At the r2SCAN meta-GGA level, a neutral aluminum-site vacancy (VAl) (next to 8 Pt) in Al4Pt2RhRu (P4mm) (32-atom cell, from the pure elements) shows a defect formation energy of 1.3 eV.
At the HSE06 hybrid DFT level, a neutral H interstitial in Ba2GeNAs (P21/m) (40-atom cell, from the pure elements) (remark: doubtful: it includes the strain energy of another functional's geometry) shows a defect formation energy of 0.2 eV.
At the vdW-DF3-opt2 level, a neutral Br-on-Te antisite in Sr2TeBr2 (R-3m) (35-atom cell, from the pure elements) (remark: doubtful: it includes the strain energy of another functional's geometry) shows a defect formation energy of 0.4 eV.
At the HSE06 hybrid DFT level, a neutral selenium antisite on the germanium site (SeGe) in Y4GeSnSe2 (I-4m2) (32-atom cell, from the pure elements) (remark: doubtful: it includes the strain energy of another functional's geometry) shows a defect formation energy of -2.3 eV.
At the r2SCAN meta-GGA level, a neutral N interstitial in K2HfTaO6 (Fm-3m) (40-atom cell, from the pure elements) (remark: doubtful) shows a defect formation energy of 0.9 eV.
At the HSE06 hybrid DFT level, a neutral molybdenum antisite on the niobium site (MoNb) in Mo6Nb (R-3) (35-atom cell, Nb-rich) (remark: doubtful: it includes the strain energy of another functional's geometry) shows a defect formation energy of 0.4 eV.
According to r2SCAN meta-GGA, a neutral Ir vacancy in Sc4IrZn3 (P4/mmm) (32-atom cell, from the pure elements) has a defect formation energy of 3.0 eV.
At the HSE06 hybrid DFT level, a neutral palladium-site vacancy (VPd) (site 1 of 4) in Sn2Pd9Hf (P4/mmm) (24-atom cell, from the pure elements) (remark: doubtful: it includes the strain energy of another functional's geometry) shows a defect formation energy of 2.4 eV.
According to r²SCAN+SOC, a neutral Zr-on-Al antisite (next to 5 Al, 8 Cu and 1 Zr) in ZrCu7Al5 (Cm) (26-atom cell, from the pure elements) (remark: doubtful: it includes the strain energy of another functional's geometry) has a defect formation energy of 0.9 eV.
According to SOGGA, a neutral magnesium-site vacancy (VMg) in MgCa4 (Cc) (30-atom cell, Ca-rich) (remark: doubtful: it includes the strain energy of another functional's geometry) has a defect formation energy of 0.7 eV.
At the HSE06 hybrid DFT level, a neutral phosphorus antisite on the arsenic site (PAs) in a sheet of AsP5 (30-atom cell, As-rich) shows a defect formation energy of -0.2 eV.
At the HSE06 hybrid DFT level, a neutral Lu interstitial in KLuW2O8 (C2/c) (48-atom cell, from the pure elements) (remark: doubtful: it includes the strain energy of another functional's geometry) shows a defect formation energy of 1.7 eV.
According to r2SCAN meta-GGA, a neutral interstitial oxygen atom (O_i) in Al6InScN8 (P3m1) (48-atom cell, from the pure elements) has a defect formation energy of 0.3 eV.
At the MACE-MPA-0 (machine-learned potential) level, a neutral Co-on-Fe antisite (site 2 of 4) in CoFe (P4mm) (32-atom cell, Co-rich) shows a defect formation energy of 0.2 eV.
At the r²SCAN-L level, a neutral In-on-Yb antisite in YbCu4In (F-43m) (24-atom cell, from the pure elements) (remark: doubtful: it includes the strain energy of another functional's geometry) shows a defect formation energy of 1.7 eV.
At the HSE06 hybrid DFT level, a neutral gallium-site vacancy (VGa) (site 3 of 3) in Ga4Pt3IrSr2 (P-4m2) (30-atom cell, from the pure elements) (remark: doubtful: it includes the strain energy of another functional's geometry) shows a defect formation energy of 2.4 eV.
According to HSE06 hybrid DFT, a neutral lanthanum antisite on the nickel site (LaNi) in Ni2Ir3La (P6/mmm) (36-atom cell, from the pure elements) (remark: doubtful: it includes the strain energy of another functional's geometry) has a defect formation energy of 1.7 eV.
At the r2SCAN meta-GGA level, a neutral tellurium-site vacancy (VTe) (site 2 of 2) in Y6Si2PTe3 (C2/m) (36-atom cell, from the pure elements) shows a defect formation energy of 4.2 eV.
At the HSE06+D3(BJ) level, a neutral selenium-site vacancy (VSe) (next to 2 Ni and 1 Rh) in Ni3RhSe8 (P-3m1) (36-atom cell, from the pure elements) (remark: doubtful: it includes the strain energy of another functional's geometry) shows a defect formation energy of 1.8 eV.
At the optB88-vdW level, a neutral oxygen-site vacancy (VO) (site 2 of 2) in MgCO3 (P321) (45-atom cell, from the pure elements) (remark: doubtful: it includes the strain energy of another functional's geometry) shows a defect formation energy of 5.0 eV.
At the r2SCAN meta-GGA level, a neutral interstitial xenon atom (Xe_i) in MoHfO4 (I41/amd) (24-atom cell, from the pure elements) (remark: doubtful) shows a defect formation energy of 12.0 eV.
According to GGA-PBEsol, a neutral vanadium-site vacancy (v_V) in NbTa2VC4 (R3m) (32-atom cell, from the pure elements) has a defect formation energy of 4.9 eV.
According to optB88-vdW, a neutral platinum-site vacancy (VPt) (site 2 of 3) in CuPt4Ca2Ge3 (P-4m2) (30-atom cell, from the pure elements) (remark: doubtful: it includes the strain energy of another functional's geometry) has a defect formation energy of 0.6 eV.
At the GGA-PBEsol level, a neutral nickel-site vacancy (VNi) (site 2 of 3) in Ni3Co5Si4 (Pm) (24-atom cell, from the pure elements) shows a defect formation energy of 1.3 eV.